bare TiN (100) substrate, Si atom (in C3H9Si; bonded to 3 C, and to N of the surface) of the adsorbed product of the step SiMe3(NHSiMe3) → SiMe3* + NHSiMe3*, θ = 0.86 nm⁻² by r2SCAN+rVV10 (remark: the program warned about the relaxation's electronic state; the product may have lower forms) -> smallest bonded Si–C distance 1.88 Å, longest Si-C bond distance 1.90 Å, silicon–nitrogen bond distance to the surface 1.75 Å, vertical position with respect to the top non-H surface atom prior to adsorption 2.0 Å